Simulation summary

Crystal, Space group, Case, Method, Remark, Result
LiNi2P2, I4/mmm, "+4.5% (001) biaxial strain, out-of-plane dimension fixed", r2SCAN, -, "near-Fermi-level density of states (DOS, window half-width ≈ 0.2 eV) 0.519 states/eV per atom; E_strain 40.28 meV atom⁻¹; avg. in-plane stress (+ = tension) 10.15 GPa"
CuPd, C2/m, -, PBEsol, -, "near-Fermi-level density of states (DOS, window half-width ≈ 0.2 eV) 0.594 states/eV per atom; mean magnitude of the group velocity on the Fermi surface 3.993 10⁵ m/s"
AgVZr, P4/nmm, at a pressure of 2.5 GPa, HSEsol, -, "near-Fermi-level density of states (DOS, window half-width ≈ 0.2 eV) 0.611 states/eV per atom"
Si2Ta3W, Fmm2, -, TM, -, "near-Fermi-level density of states (DOS, window half-width ≈ 0.2 eV) 0.714 states/eV per atom"
MgSn2, R32, -, LDA, doubtful, "near-Fermi-level density of states (DOS, window half-width ≈ 0.2 eV) 0.461 states/eV per atom"
GeIn2S, R-3m, -, LDA, -, "near-Fermi-level density of states (DOS, window half-width ≈ 0.2 eV) 0.424 states/eV per atom; mean magnitude of the group velocity on the Fermi surface 7.851 10⁵ m/s"
Ga4HfPt2Zr, Amm2, at a pressure of 4 GPa, r²SCAN+rVV10, -, "near-Fermi-level density of states (DOS, window half-width ≈ 0.2 eV) 0.330 states/eV per atom"
Ag2CaGaGe, I4mm, constrained to the SrAg2GaGe lattice, r2SCAN, -, "near-Fermi-level density of states (DOS, window half-width ≈ 0.2 eV) 0.390 states/eV per atom"
kesterite-type Cu2GeNiS4, -, -, r2SCAN, -, "near-Fermi-level density of states (DOS, window half-width ≈ 0.2 eV) 0.762 states/eV per atom"
rocksalt InTe, -, -, WC, -, "near-Fermi-level density of states (DOS, window half-width ≈ 0.2 eV) 0.487 states/eV per atom; mean magnitude of the group velocity on the Fermi surface 9.628 10⁵ m/s"
Co3CuNbTa, R3m, +3% (0001) biaxial strain, PBEsol, -, "near-Fermi-level density of states (DOS, window half-width ≈ 0.2 eV) 1.131 states/eV per atom; E_strain 29.48 meV atom⁻¹; avg. in-plane stress (+ = tension) 12.09 GPa"
SbSc2Zn, Amm2, -, r2SCAN, -, "near-Fermi-level density of states (DOS, window half-width ≈ 0.2 eV) 0.684 states/eV per atom; mean magnitude of the group velocity on the Fermi surface 3.395 10⁵ m/s; direction-averaged ωp 3.240 eV; directionally averaged resistivity–mean free path product 17.32 10⁻¹⁶ Ω m²"
Ge2Re3Sn, P6/mmm, -, r2SCAN, doubtful, "near-Fermi-level density of states (DOS, window half-width ≈ 0.2 eV) 0.768 states/eV per atom"
Ag2GeLa2Mg2Si3, C2, -, r²SCAN+SOC, -, "near-Fermi-level density of states (DOS, window half-width ≈ 0.2 eV) 0.401 states/eV per atom"
Ag5Cu3, P4/mmm, uniaxial strain ε = -1.5% along [110], LDA, -, "near-Fermi-level density of states (DOS, window half-width ≈ 0.2 eV) 0.271 states/eV per atom"
Pt2Ru, P-3m1, -, HSE06, -, "near-Fermi-level density of states (DOS, window half-width ≈ 0.2 eV) 0.912 states/eV per atom; mean magnitude of the group velocity on the Fermi surface 5.706 10⁵ m/s"